Q: What does HSE06 give for a neutral W vacancy (site 2 of 2) in NbW4MoC6 (P-6m2) (48-atom cell, from the pure elements) (remark: doubtful: it includes the strain energy of another functional's geometry)?
A: The formation energy is 6.6 eV.

Task: estimate the PBEsol result for a neutral Sn interstitial in Ni7Sn8 (P2/m) (30-atom cell, Ni-rich).
Answer: formation energy 2.7 eV

Task: estimate the r2SCAN+D3(BJ) result for a neutral In monovacancy (V$_\text{In}$) (site 1 of 2) in Mg$_7$In$_4$Sn (P$\bar{3}$m1) (48-atom cell, from the pure elements) (remark: doubtful).
Answer: formation energy 1.2 eV

Q: What does vdW-DF2 give for neutral B on the P site (B$_\text{P}$) in B$_4$P$_2$AsSb (P$\bar{4}$m2) (32-atom cell, from the pure elements)?
A: The formation energy is 2.5 eV.